First-principles data

At the r2SCAN+rVV10 with HSE06 band edges level, Fm-3m Pt(110) on Fm-3m Li2S(111) (remark: this method failed a lab check: a barrier's change between two metals on one substrate) shows an electron Schottky barrier of 1.79 eV and a hole Schottky barrier of 2.54 eV.